According to r2SCAN, the nitrogen-on-oxygen substitutional defect in InGaZnO4 (amorphous, 270 K/ps cooling) (parent site O, CN = 3: Ga (1.82 Å), In (2.14 Å), In (2.32 Å)) (remark: a learned potential made the glass; not checked against measurements, and a related check on crystals missed; a single hole may be bound too weakly; one site in one model) has a transition level ε(+1/0) measured down from the CBM of 0.17 eV, a transition level ε(0/−1) measured down from the CBM of 0.67 eV, a transition level ε(+1/0) measured from the VBM of 1.15 eV and a transition level ε(0/−1) measured from the VBM of 0.66 eV.